[hybrid DFT (HSE06)] rutile TiO2 (P4_2/mnm, No. 136), Mg at the Ti position, spin-polarized, total moment 0 μB at charge state 0 and 1 μB at charge state -1, not the lowest-energy structure but a metastable one at charge state -1 (remark: the same atoms are lower as another defect; one charge is never the lowest (negative U); depends on the cell's size; the host also self-traps holes; from an extrapolated curve; such barriers missed their lab check, and real ones can be far lower): Marcus activation energy for hole capture by the defect in charge state -1 = 1.17 eV
[hybrid DFT (HSE06)] β-Si3N4, Al-C pair (Al_Si–C_Si), total magnetic moment 2 μB for q = +1 and 1 μB for q = 0 (remark: the same atoms are lower as another defect; from an extrapolated curve; such barriers missed their lab check, and real ones can be far lower): Marcus activation energy for hole capture by the defect in charge state 0 = 0.15 eV
[DD-r²SCAN] GaAs, vacancy-H pair (V_As–H_i), net spin moment of 0 μB for the 0 charge state and 1 μB for the -1, metastable (not ground-state) structure at 0 and -1 (remark: one charge is never the lowest (negative U); from an extrapolated curve; such barriers missed their lab check, and real ones can be far lower): electron capture barrier from Marcus theory (initial charge state 0) = 0.03 eV
[DD-r²SCAN] low quartz (SiO2), Zr-O pair (Zr_Si–O_i), spin-polarized, total moment 1 μB at charge state -1 and 0 μB at charge state -2, not the lowest-energy structure but a metastable one at charge state -2 (remark: the carrier changes its orbital on the way; one vibration describes it poorly; such barriers missed their lab check, and real ones can be far lower): Marcus activation energy for hole capture by the defect in charge state -2 = 1.30 eV
[DD-r²SCAN] Si, Zn-F pair (Zn_Si–F_i), total magnetic moment 2 μB for q = +1 and 1 μB for q = 0 (remark: the spin is unsure; the carrier changes its orbital on the way; from an extrapolated curve; such barriers missed their lab check, and real ones can be far lower): electron capture barrier from Marcus theory (initial charge state +1) = 1.61 eV, classical barrier for hole capture at charge state 0 (configuration-coordinate diagram) = 0.03 eV, Marcus activation energy for hole capture by the defect in charge state 0 = 0.02 eV
[HISS] monoclinic HfO2 (P2_1/c, No. 14), Sr-vacancy pair (Sr_Hf–V_O), O sublattice position coordinated by 3 Hf atoms, mean separation 2.08 Å, total spin magnetization 0 μB (charge state +2), 1 μB (charge state +1), metastable state of the +1 defect (remark: one charge is never the lowest (negative U); such barriers missed their lab check, and real ones can be far lower): electron capture barrier from Marcus theory (initial charge state +2) = 0.09 eV
[DD-r²SCAN] antiferrodistortive SrTiO3, Cu at the Ti position, total magnetic moment 1 μB for q = +2 and 0 μB for q = +1 (remark: a lower electronic state was found; depends on the cell's size; may include a distortion of the host itself; from an extrapolated curve; such barriers missed their lab check, and real ones can be far lower): electron capture barrier from Marcus theory (initial charge state +2) = 0.61 eV, classical barrier for hole capture at charge state +1 (configuration-coordinate diagram) = 0.06 eV, Marcus activation energy for hole capture by the defect in charge state +1 = 0.08 eV
[DD-r²SCAN] ordered Hf0.5Zr0.5O2 (Pc, No. 7), oxygen divacancy (V_O–V_O), Hf2Zr1-coordinated O site (⟨d⟩ 2.11 Å) and Hf2Zr2-coordinated O site (⟨d⟩ 2.19 Å), net magnetization 0 μB at charge -2, 1 μB at charge -3 (remark: one charge is never the lowest (negative U); the carrier changes its orbital on the way; such barriers missed their lab check, and real ones can be far lower): electron capture barrier from Marcus theory (initial charge state -2) = 0.01 eV
[DD-r²SCAN] monoclinic ZrO2 (P21/c), interstitial C, net spin 1 μB at charge -1 and 0 μB at charge -2, in a metastable form at charge -1 (remark: one charge is never the lowest (negative U); the host also self-traps holes; such barriers missed their lab check, and real ones can be far lower): Marcus activation energy for hole capture by the defect in charge state -2 = 1.42 eV
[hybrid DFT (HSE06)] 4H-SiC (P63mc), interstitial Ru, net spin 0 μB at charge +2 and 1 μB at charge +1 (remark: the carrier changes its orbital on the way; such barriers missed their lab check, and real ones can be far lower): electron capture barrier from Marcus theory (initial charge state +2) = 0.35 eV, classical barrier for hole capture at charge state +1 (configuration-coordinate diagram) = 1.21 eV, Marcus activation energy for hole capture by the defect in charge state +1 = 2.18 eV
[DD-r²SCAN] zinc-blende SiGe (F-43m), vacancy of Si next to interstitial O, an ordered alloy, net spin 0 μB at charge 0 and 1 μB at charge -1 (remark: the same atoms are lower as another defect; such barriers missed their lab check, and real ones can be far lower): electron capture barrier from Marcus theory (initial charge state 0) = 0.66 eV, Marcus activation energy for hole capture by the defect in charge state -1 = 0.29 eV
[DFT (r2SCAN)] hexagonal La2O3 (P-3m1, No. 164), Sb at the La position, spin-polarized, total moment 0 μB at charge state +2 and 1 μB at charge state +1, not the lowest-energy structure but a metastable one at charge state +2 (remark: one charge is never the lowest (negative U); such barriers missed their lab check, and real ones can be far lower): electron capture barrier from Marcus theory (initial charge state +2) = 0.77 eV